Computed values

[r2SCAN] CaRh2Ge2 (space group I4/mmm): mean linear thermal expansion (100 K) = 6.8 ppm/K, mean linear thermal expansion (200 K) = 9.7 ppm/K, mean linear thermal expansion (300 K) = 10.5 ppm/K, mean linear thermal expansion (400 K) = 10.8 ppm/K, mean linear thermal expansion (500 K) = 10.9 ppm/K, mean linear thermal expansion (700 K) = 11.1 ppm/K
[r2SCAN] AgSbP2O8 (space group P-3) (remark: has imaginary modes; without LO-TO splitting): highest zone-center phonon = 1264 cm⁻¹
[r2SCAN and PBEsol+U] Fe2Ag2Sr3O5Se2 (space group I4/mmm): static dielectric constant = 28.3
[r2SCAN+rVV10 and r2SCAN] indium monosulfide (space group P-6m2): largest longitudinal e = 0.01 C/m², largest longitudinal d = 0.2 pC/N, largest shear d = 0.5 pC/N, size of hydrostatic d = 0.0 pC/N, largest longitudinal g = 2.7 mV m/N, largest thickness coupling k2 = 0.0 %